1. α-gallium orthophosphate (P3121, trigonal), gallium interstitial (Ga_{i}), at the defect's most favorable μ limit: r²SCAN with HSE06 band edges (remark: further charges may be stable) charge-state +3 formation energy (EF at the VB maximum) -5.92 eV, charge-state +2 formation energy (EF at the VB maximum) -3.15 eV, charge-state +1 formation energy (EF at the VB maximum) -0.89 eV
2. Ba3Bi2Se6 (C2/m), Se vacancy, site 4i at 0.19 0 0.25, in the growth that favours it most: r²SCAN+rVV10 with HSE06 band edges (remark: further charges may be stable) charge-state +2 formation energy (EF at the VB maximum) -1.66 eV, charge-state +1 formation energy (EF at the VB maximum) -0.43 eV, charge-state 0 formation energy (EF at the VB maximum) 0.80 eV
3. monoclinic bismuth scandate, lead replacing bismuth (PbBi), at the defect's most favorable μ limit: r²SCAN with HSE06 band edges charge-state +1 formation energy (EF at the VB maximum) -0.24 eV, charge-state -1 formation energy (EF at the VB maximum) 2.18 eV
4. N3Sc2Y (P-3m1, trigonal), vacant nitrogen site (VN), 1b (0 0 0.5), allowed μi giving the lowest defect E_form: r²SCAN with HSE06 band edges (remark: further charges may be stable; Its formation energy is below zero at every Fermi level, so either the crystal takes up this defect in bulk, or a competing phase that would limit it isn't listed) charge-state +3 formation energy (EF at the VB maximum) -2.55 eV, charge-state +2 formation energy (EF at the VB maximum) -2.42 eV